First-principles data

## monoclinic hafnia, $\mathrm{N_{O}}$-$\mathrm{Ca_{Hf}}$ associate, charge state +3, at the O site coordinated by 3 Hf at 2.04–2.14 Å
DFT-r2SCAN results
remark: such values missed their lab check, which had only other elements
ΔE$_{B}$(Hf 4f) w.r.t. perfect bulk (initial-state approx., 1 atom, 2.7 Å from defect center): 0.89 eV
ΔE$_{B}$(Hf 4f) w.r.t. perfect bulk (initial-state approx., 1 atom, 3.3 Å from defect center): 0.67 eV
ΔE$_{B}$(Hf 4f) w.r.t. perfect bulk (initial-state approx., 1 atom, 4.4 Å from defect center): 1.03 eV

## non-crystalline Ga-Zn oxide of metal composition Ga:Zn = 2:1, Ga atom (bonded to 4 O at 1.83 to 1.88 Å) (the lower in coupling of 2 such), defect-free, melt-quenched sample 8
LAK on r2SCAN geometries results
remark: such values missed their lab check; a learned potential made the glass
⁷¹Ga quadrupole coupling constant (C_Q): 9.8 MHz